- BaCdSe₂ (2 1 2) in Pnma: r²SCAN+rVV10 IP 4.76 eV
- Ti₂WGa in P4/mmm: r²SCAN magnetic moment 0.00 μB per atom
- Cd₂ZnSe₂S in Imm2: r²SCAN atomic volume 25.4 Å³/atom
- dysprosium (20-21) in P6₃/mmc: r²SCAN+rVV10 WF 3.36 eV; vs observed: Dy (A3 (hcp), P63/mmc): work function 3.09 eV (thermionic)
- Zr₃In (1 1 1) in P4/mmm: r²SCAN+rVV10 WF 3.99 eV
- Rb₂Mg₂Te₃ in Pnma: r²SCAN+rVV10 shear modulus μ 13 GPa, Young's modulus E 33 GPa
- magnesium metagermanate in Pbca: LDA crystallographic density D_x 4.41 g/cm3, energy relative to competing phases 42 meV atom⁻¹; vs observed: MgGeO3 (ilmenite, R-3): density 4.97 g/cm³
- Ba2B4Se13 in P21/c, temperature: 300: Boltzmann equation in PBEsol ratio of κ_ph in the most conductive direction to that in the least conductive (300 K, Boltzmann equation, PBEsol) 1.87, average phonon linewidth-to-frequency ratio at 300 K from the Boltzmann transport equation with PBEsol 2.41 %, fraction of lattice thermal conductivity due to wave-like tunneling at 300 K from the Boltzmann transport equation with PBEsol 36.36 %
- orthorhombic magnesium germanium nitride in Pna2₁, temperature: 300: Boltzmann equation in PET-MAD, on a structure that the potential relaxed and DFT didn't κ_C/(κ_P + κ_C) at 300 K (phonon BTE, ML potential) 0.00 %, fraction of the scattering of heat-carrying phonons arising from four-phonon (4ph) processes at 300 K in a Boltzmann transport calculation with a machine learning interatomic potential (MLIP) 2.0 %, MLIP-BTE mean free path Λ_50 at 50% thermal conductivity accumulation at 300 K 244.6 nm, MLIP lattice thermal conductivity in the a direction at 300 K from the phonon BTE 61.88 W/(m·K), lattice thermal conductivity along the b axis at 300 K from the Boltzmann transport equation with a machine-learning potential 60.30 W/(m·K), phonon thermal conductivity along the c axis at 300 K from the BTE with an ML potential 67.98 W/(m·K)
- orthorhombic MnFeP: r²SCAN, from the elastic constants longitudinal sound velocity v_l (polycrystalline average) 7.02 km s⁻¹, v_t (polycrystal) 4.01 km s⁻¹, Debye characteristic temperature from elastic data 585 K
- CsPt2S3 in R-3m: HSE06 calculated smallest valence-to-conduction band separation at the same k-point 2.21 eV
- Cd₂Zn in Fm-3m: r²SCAN formation energy from the elements 0.06 eV/atom